SrCu₂As₂ (space group P4/nmm), (100) facet, film 10.6 angstroms in thickness by r2SCAN+SOC → electronic density of states near the Fermi level (within about 0.2 eV) 0.322 states/eV per atom
LaSnSe (space group P4/nmm) by DFT-PBEsol → mean atomic volume 27.4 Å³ per atom
K2PtAs2 (space group Cmcm), (100) surface, 12.6 Å film by DFT-PBEsol → theoretical Eg 0.00 eV
AgRh₅Se₈ (space group I4̄m2), neutral vacant Rh site (4-fold site), 28-atom supercell, elemental reference states by rev-vdW-DF2 (remark: doubtful: it includes the strain energy of another functional's geometry) → formation energy 0.28 eV